PET-MAD-S 1.6 (machine-learned potential) run on GaBAsSb (R3m) finished: G_H = 58.25 GPa, E_VRH = 140.9 GPa, elastic stiffness coefficient c11 = 164.6 GPa, elastic stiffness coefficient c12 = 39.61 GPa, elastic stiffness coefficient c13 = 32.24 GPa, elastic stiffness coefficient c33 = 191.5 GPa
DFT-PBEsol run on Sc3In3Y2N8 (Pm) finished: atomic volume = 13 Å^3/atom
MACE-MPA-0 (machine-learned potential) run on Ba2YNbO6 (Fm-3m), (110) surface, 11.9 Å film finished: γ_surf = 1.2 J/m²
optB86b-vdW run on Ge3Si3N8 (P-6), C substituting for N (next to 2 Ge and 1 Si), 1 in 16 finished: net spin magnetic moment per cell = 0.999 Bohr magnetons, largest on-site spin moment = 0.361 Bohr magnetons